Calculated properties

At the r2SCAN on HSE06 geometries level, the germanium–vacancy complex (Ge$_{Ga}$–V$_{Ga}$) in α-GaN (charge 0, spin 1, about C1 symmetry, nucleus: Ga with 4 N at 1.92 to 1.95 Å, 1.92 Å from the atom with the most spin, the higher in isotropic coupling's size of 2 such) shows a quadrupole coupling eQVzz/h of ⁶⁹Ga of 10.5 MHz and a net spin on the atom (in its Voronoi cell) of -0.005 electrons.
At the HSE06 level, the carbon–nitrogen complex (C$_{O}$–N$_{O}$) in β-Ga$_{2}$O$_{3}$ (charge 0, spin 1/2, on the O site with 3 Ga at a mean 1.87 Å and the O site with 3 Ga at a mean 1.87 Å, about Cs symmetry, nucleus: Ga with 5 O at 1.94 to 2.10 Å and 1 N at 2.06 Å, 2.94 Å from the atom with the most spin) (remark: this charge is never the stable one) shows a quadrupole coupling eQVzz/h of ⁶⁹Ga of 14.0 MHz, a field-gradient asymmetry η of 0.50, a net spin on the atom (in its Voronoi cell) of 0.000 electrons, a net s spin on the atom (in its PAW sphere) of -0.001 electrons, a net p spin on the atom (in its PAW sphere) of -0.001 electrons and a net d spin on the atom (in its PAW sphere) of 0.001 electrons.